Simulation summary

La2Pd2In (P4/mbm) / r²SCAN / intrinsic resistivity at 300 K 58.0 μΩ-cm
Sr2WN3 (P-1), T = 600 K / r²SCAN / κ_L along a in a single 100 nm grain 1.3 W/(m·K) / b-axis κ_ph within one 100 nm crystallite 1.5 W/(m·K) / c-axis κ_ph within one 100 nm crystallite 1.6 W/(m·K)
Y2AgAuO4 (P-6m2) / r²SCAN / gravimetric heat capacity at constant volume (298 K) 0.302 kJ/(kg K)
Sr2Cu6P5 (I4/mmm) / r²SCAN / plasma energy ħω_p 3.1 eV / ⟨v_F²⟩^(1/2) 0.55 ×10⁶ m/s / total DOS at the Fermi level (both spins) 0.19 per eV per atom / dimensionless electron–phonon coupling (EPC) strength λ 0.39 / electron–phonon transport coupling constant λ_tr 0.34 / λ_tr-weighted median phonon energy 10 meV